1. BeTe in F-43m, γ-line for a rigid shift of 1/2[1-10] on the (111) plane, slip between the widely spaced atomic planes (shuffle): DFT-r2SCAN slip vector length 4.001 Å
2. amorphous In-Ga-Zn-O (In:Ga:Zn = 2:1:2), O atom (bonded to 2 In and 2 Zn; 3.04 Å from the defect) at an O vacancy (charge +2; the missing O was bonded to 2 In and 1 Zn; nearest metals In at 2.3 Å, In at 2.4 Å, Zn at 2.8 Å, In at 2.8 Å and In at 3.1 Å): HSE06 on r2SCAN geometries (remark: such values missed their lab check; a learned potential made the glass) quadrupole coupling C_Q of ¹⁷O 1.28 MHz
3. hydroxylated monoclinic HfO2(-111), with 2.3 terminal OH and 2.3 bridging OH per nm², O atom (in H2HfO2; bonded to H and Hf) of the adsorbed product of the step O-H* + O-Hf(OH)3* → (O)2Hf(OH)2* + H2O (earlier: HfCl4 binds at O-H and loses Cl as HCl, then H2O replaces the grafted group's Cl with OH, releasing HCl (three times)), coverage 0.76 per nm²: HSE06 ΔSCF on r2SCAN+rVV10 geometries (remark: its lab check passed, but had no case like this; the product may have lower forms) core-level O 1s binding energy (from the vacuum level of the adsorbate-free surface, calibrated to one measured line) 537.16 eV, core-level O 1s binding-energy shift (relative to the substrate's own line) 1.96 eV
4. Mn–Cd pair (neutral atoms, isolated), lowest electronic state found, relative to the separated-atom limit: scalar-relativistic LDA (remark: not checked against measurements) interaction energy (0.7 Å apart) 576.5 eV, interaction energy (0.8 Å apart) 341.8 eV, interaction energy (0.9 Å apart) 213.5 eV, interaction energy (1 Å apart) 138.1 eV, interaction energy (1.1 Å apart) 91.27 eV, interaction energy (1.2 Å apart) 60.30 eV
5. reaction dmpd* → CH3C(CH)CHC(CH2)CH3* + H* on Ru(10-15), dmpd: 2,4-dimethylpentadienyl: harmonic transition-state theory on optB88-vdW//rev-vdW-DF2 (remark: the same calculation in rev-vdW-DF2 missed its lab check on barriers) log10 of the forward rate constant in s⁻¹ (200 °C) 5.9, log10 of the forward rate constant in s⁻¹ (300 °C) 7.3, log10 of the forward rate constant in s⁻¹ (400 °C) 8.2, log10 of the backward rate constant in s⁻¹ (300 °C, per site at unit coverages) 9.8
6. (101) surface of α-cristobalite SiO2 with 4.9 Q³ silanols/nm², gain peak (mostly the bend of OH bonded to Hf and Si) in the infrared difference spectrum (after less before, reacting groups only, field normal to the surface, 20 cm-1 line width) of the step O-HfCl3* + N2H4 → O-HfCl2(NHNH2)* + HCl (earlier: HfCl4 binds at O-H and loses Cl as HCl), supercell cross-section 1.6 nm²: r2SCAN+rVV10 (remark: not checked against measurements; the product may have lower forms) infrared intensity gained (per cell, as that of one line of the same height) 350 km/mol
7. model Mo native-oxide surface (amorphous MoO3, 4.1 OH sites/nm²) with respect to amorphous SiO2 (4.1 OH sites/nm²), initial uptake of (benzene)(1,3-cyclohexadiene)ruthenium with no inhibitor, at 10 Pa precursor: transition-state theory on optB88-vdW//r2SCAN+rVV10 (no better than guessing on published processes) (remark: r2SCAN+rVV10 missed its lab check on sticking probabilities; first steps on ideal surfaces, not a film's selectivity; one patch of a glass that a learned potential made; the limits are for a further step that takes 1 s or no time; the slab has a lower form; this approach missed its lab check on selectivity; uptake on SiO2 may be too low; uptake on oxidised Mo is rough) lower limit of log10 of the uptake rate on oxidised Mo over that on SiO2 (150 °C) 0.0, lower limit of log10 of the uptake rate on oxidised Mo over that on SiO2 (250 °C) -3.1, lower limit of log10 of the uptake rate on oxidised Mo over that on SiO2 (350 °C) -3.3, upper limit of log10 of the uptake rate on oxidised Mo over that on SiO2 (150 °C) 1.1, upper limit of log10 of the uptake rate on oxidised Mo over that on SiO2 (250 °C) 4.5, upper limit of log10 of the uptake rate on oxidised Mo over that on SiO2 (350 °C) 2.3
8. monoclinic HfO2, space group P21/c, with La on 12.5% and W on 6.25% of cation sites, zero stress, one Hf26La4W2O64 special quasirandom structure (SQS): DFT-r2SCAN (remark: the monoclinic phase is strongly distorted) mean static permittivity (at fixed strain) 25.3, lowest principal static permittivity (at fixed strain) 18.1, middle principal static permittivity (at fixed strain) 27.7, highest principal static permittivity (at fixed strain) 30.2
9. bare Mo(110), tetrakis(dimethylamido)hafnium adsorbed on a full inhibitor layer of ethanol (bound by EtOH → C2H5O* + ½ H2; 5.9 per nm²), 1.54 nm² cell, gas at 10 Pa: transition-state theory on r2SCAN+rVV10 (remark: not checked against measurements; with estimated vibrations) log10 of the equilibrium fractional coverage by the intact molecule, ignoring reactions (250 °C) -10.0
10. C in Fd-3m, Cu on C's site, charge -2, spin 1/2, about Cs symmetry: PBEsol on HSE06 geometries net spin on all the C atoms 0.67 electrons, net spin on all the Cu atoms 0.33 electrons
11. step in which adsorbed TaF5 and adsorbed AlI2 react to give adsorbed TaF4 and adsorbed AlFI2 on Al-terminated Al3Ta(110): r2SCAN+rVV10//rev-vdW-DF2 (remark: this method puts whole depositions too far uphill) reaction energy (each species adsorbed separately) -0.77 eV
12. GaN, Co_i, charge +2, spin 3/2, about C3v symmetry, nucleus: Ga with 4 N at 1.93 to 2.00 Å, 4.04 Å from the atom with the most spin, mean of 3 alike: DFT-HSE06 (remark: the isotropic part lacks core polarization) principal ⁶⁹Ga hyperfine value (smallest in size) 4.10 MHz, principal ⁶⁹Ga hyperfine value (middle in size) 4.36 MHz, principal ⁶⁹Ga hyperfine value (largest in size) 7.07 MHz
13. bare Cu(111) vs. methylated amorphous SiO2 standing in for SiOCH, σ(Si-CH3) = 2.8 nm⁻², σ(OH) = 1.4 nm⁻², initial uptake of Si2Cl6 after the inhibitor (dimethylamino)trimethylsilane (100 Pa; a layer with a one-molecule gap in each cell wherever it stays, which leaves SiOCH with none), at 10 Pa precursor: transition-state theory on r2SCAN+rVV10 (no better than guessing on published processes) (remark: this method missed its lab check on sticking probabilities; first steps on ideal surfaces, not a film's selectivity; one patch of a glass that a learned potential made; the slab may have a lower form; this approach missed its lab check on selectivity; uptake on Cu(111) may be too low) log10 of the uptake rate on Cu(111) over that on SiOCH (250 °C) 4.2, log10 of the uptake rate on Cu(111) over that on SiOCH (400 °C) 3.6, log10 of the uptake rate on Cu(111) over that on SiOCH (550 °C) 3.0
14. dimerized Si(100)-(2×1) with one terminal Si-F bond per dimer atom, etch step (*Si)2(*SiF)CF + F2(g) → (*Si)(*SiF)CF2 + *SiF (F2 breaking the C-Si back bond; C in place of the reacting Si atom), supercell cross-section 1.18 nm²: RPBE//r2SCAN+rVV10 (remark: not checked against measurements) reaction energy (from the separated reactants to the product) -4.51 eV
15. gaseous BMe2(NSi2H6), name: (disilylamino)dimethylborane: binary-encounter-Bethe (BEB) theory on Hartree-Fock orbitals with an ωB97M-V threshold (remark: not checked against measurements) total electron-impact ionization cross section at 10 eV 0.000350 Å², total electron-impact ionization cross section at 12 eV 0.287 Å², total electron-impact ionization cross section at 15 eV 1.75 Å², total electron-impact ionization cross section at 20 eV 5.87 Å², total electron-impact ionization cross section at 30 eV 11.9 Å², total electron-impact ionization cross section at 50 eV 16.5 Å²
16. InGaZnO4 in P2/m, Mn on Ga's site, Ga and Zn ordered in rows, charge 0, spin 2, about Cs symmetry, nucleus: In with 6 O at 2.15 to 2.27 Å, 3.66 Å from the atom with the most spin: DFT-HSE06 (remark: the isotropic part lacks core polarization) principal ¹¹⁵In hyperfine value (smallest in size) 7.13 MHz, principal ¹¹⁵In hyperfine value (middle in size) 7.14 MHz, principal ¹¹⁵In hyperfine value (largest in size) 9.15 MHz
17. gas-phase dissociative ionization e⁻ + SnCl4(NHMe2) → SnCl3(NHMe2)⁺ + Cl + 2 e⁻: ωB97M-V//ωB97X-D3(BJ) (remark: not checked against measurements) thermochemical threshold energy at 0 K 10.07 eV
18. gas-phase dissociation PhNMe2 → C7H8N (SMILES C[N]c1ccccc1) + CH3, parent molecule: N,N-dimethylaniline: r2SCAN-D4//ωB97X-D3(BJ) (remark: not checked against measurements) bond dissociation energy at 0 K 2.61 eV
19. clean anatase TiO2(101) surface, ordered monolayer of the phosphonic acid C11H25O4P (R-PO(OH)2 → RPO3H* + H*, R = 11-hydroxyundecyl, H* on a surface anion), packing density 5.17 molecules/nm², 2 per supercell: rev-vdW-DF2 (remark: this kind of calculation missed its lab check; such tilts were far too large; protons moved, so the layer isn't quite the equation's product) mean tilt of the tails from the surface normal 24 degrees
20. amorphous In-Ga-Zn-O (In:Ga:Zn = 1:1:4), Zn atom (bonded to 4 O; 3.23 Å from the defect) at an O vacancy (charge +2; the missing O was bonded to 1 In, 1 Ga and 2 Zn; nearest metals Ga at 2.0 Å, Zn at 2.1 Å, Zn at 2.6 Å, In at 2.7 Å and Zn at 3.2 Å): DFT-r2SCAN (remark: not checked against measurements; a learned potential made the glass; includes a lasting rearrangement of the glass; without the cell's charged background, about 0.2 eV higher per unit of positive charge; with the core hole its sign may differ) initial-state Zn 1s binding-energy shift (relative to its element's mean in the defect-free film) 0.02 eV, initial-state Zn 1s binding-energy shift (relative to the same atom without the defect) -0.34 eV
21. gaseous ZnMe(CH2SiMe3): PBE0-D3(BJ) Zn-C distance (centre to ligand) 1.926 Å, intrinsic atomic orbital charge on the central Zn 1.18 e, Bader charge on the central Zn 0.82 e
22. the aqueous cleavage of the Si-N bond of SiF3-N(SiH3)2 (a cluster model of silicon nitride) by H2PO4⁻, 3 further explicit waters, etchant at 1 mol/L, associative path: PBE0-D3(BJ)/SMD//B3LYP-D4 (remark: this method missed its lab check; the vibrations don't confirm a saddle) Gibbs energy of the fifth transition state relative to the separated reactants (H transfer, 25 °C) -6.3 kJ/mol
23. MoSi2 in I4/mmm, free-standing (110) slab, 1.81 nm thick,, 8 ML thick: DFT-r2SCAN (remark: not checked against measurements) excess energy over the bulk crystal (0 K) 0.212 eV/atom, excess energy per nominal surface area (0 K) 2.30 J/m²
24. amorphous In-Ga oxide (In:Ga = 3:1), In atom (bonded to 5 O at 2.07 to 2.29 Å) (the lower in coupling of 2 such), defect-free, quenched sample 2: DFT-r2SCAN (remark: such values missed their lab check, which had only other elements; a learned potential made the glass) quadrupole coupling C_Q of ¹¹⁵In -177 MHz, field-gradient asymmetry η 0.89
25. amorphous indium-gallium oxide (1:2 In:Ga), Ga atom (bonded to 4 O; 3.19 Å from the defect) at interstitial H (charge -1; as a hydroxyl; nearest metals Ga at 2.5 Å, In at 2.6 Å, Ga at 2.6 Å, In at 2.8 Å and Ga at 2.9 Å): DFT-r2SCAN (remark: such values missed their lab check; a learned potential made the glass; metals trap two of the electrons, and in HSE06 such forms are almost never as stable as charge +1; includes a lasting rearrangement of the glass) quadrupole coupling C_Q of ⁷¹Ga -30.4 MHz, field-gradient asymmetry η 0.07
26. bilayer of a-Al2O3 on top of a-InGaZn4O7, O atom (bonded to 2 Al at 1.78 to 1.81 Å and 1 Zn at 2.20 Å; 4.1 Å from the defect's centre; 0.6 Å into the amorphous Al2O3 from the interface) at an O vacancy with 2 N in place of 2 O beside it (charge +3; spin moment 1 μB; 1.3 Å into the amorphous Al2O3 from the interface) in a stack: PBEsol ΔSCF on HSE06 geometries (remark: atoms' shifts narrowly missed their lab check; one small model of the interface; the mean of any spin-split line; includes a wider rearrangement of the stack; atoms move off their sites; includes this model's interface dipole) core-level O 1s binding-energy shift (relative to the mean line inside the amorphous InGaZn4O7 without the defect) 0.83 eV
27. D022 Al3Nb, D0_22 structure: RPBE (remark: not checked against measurements) electron-phonon coupling constant λ 0.0868, transport electron-phonon coupling constant λ_tr (along a) 0.0839, transport electron-phonon coupling constant λ_tr (along c) 0.101, logarithmic average phonon energy ω_log 29.7 meV
28. gaseous InF2I⁻, doublet, anion of: difluoroiodoindium: ωB97X-D3(BJ) zero-point energy 0.093 eV
29. the aqueous cleavage of the Ge-Si bond of GeH(OH)2-SiH3 (a cluster model of SiGe) by water, 3 further explicit waters, in pure water, direct path with no adduct: DLPNO-CCSD(T)/CBS//B3LYP-D4 plus ωB97M-V/SMD solvation (remark: this method missed its lab check) Gibbs energy of the reactant complex relative to the separated reactants (25 °C) 14.1 kJ/mol, Gibbs energy of the first transition state relative to the separated reactants (Ge-O forms, Ge-Si breaks and H transfer, 25 °C) 180.3 kJ/mol, Gibbs energy of the intermediate relative to the separated reactants (with the bond broken and a new group on the center, 25 °C) 168.7 kJ/mol, Gibbs energy of the product complex relative to the separated reactants (25 °C) -8.5 kJ/mol
30. surface decomposition of SiCl3F* to SiCl3* + F* on the Si termination of NbSi2(10-12): harmonic transition-state theory on rev-vdW-DF2 (remark: this method missed its lab check on barriers; the saddle is mainly another motion than the bond's breaking) log10 of the forward rate constant in s⁻¹ (200 °C) 5.6, log10 of the forward rate constant in s⁻¹ (300 °C) 6.7, log10 of the forward rate constant in s⁻¹ (400 °C) 7.5, log10 of the backward rate constant in s⁻¹ (300 °C, per site at unit coverages) 2.2, log10 of the reaction probability per collision from the gas (300 °C) -6.4
31. amorphous Ga2O3 (a-Ga2O3), Ga atom (bonded to 4 O; 4.00 Å from the defect) at an O vacancy (charge 0; the missing O was bonded to 3 Ga; nearest metals Ga at 1.2 Å, Ga at 1.9 Å, Ga at 2.5 Å, Ga at 3.3 Å and Ga at 3.4 Å): DFT-r2SCAN (remark: such values missed their lab check; a learned potential made the glass; includes a lasting rearrangement of the glass) quadrupole coupling C_Q of ⁷¹Ga -19.3 MHz, field-gradient asymmetry η 0.13
32. Cu in Fm-3m, free-standing (111) slab, 3.1 nm thick,, 15 atomic layers thick, top surface covered by an ordered fluorine overlayer at 9 atoms nm⁻², T = 300 K, current ∥ [10-1], from atomic-sphere projections: DFT-r2SCAN share of the ballistic conductance (on the adsorbed F) 0.8 %, share of the ballistic conductance (layer 1 from the top) 5.7 %, share of the ballistic conductance (layer 2 from the top) 6.3 %, share of the ballistic conductance (layer 3 from the top) 6.6 %, share of the ballistic conductance (layer 4 from the top) 6.7 %, share of the ballistic conductance (layer 5 from the top) 6.7 %